Simulation summary

Task: estimate the DFT (PBEsol) result for a Sn atom occupying a Sb lattice site in Co1 Ni2 Sb1 (No. 123) (25% Sn).
Answer: DOS near E_F (about ±0.4 eV) 1.010 states/eV per atom

Q: What does hybrid DFT (HSE06) give for a Pt atom occupying a Rh lattice site in La1 Rh2 Zn3 (No. 191) (1 in 12)?
A: The DOS near E_F (about ±0.4 eV) is 0.386 states/eV per atom.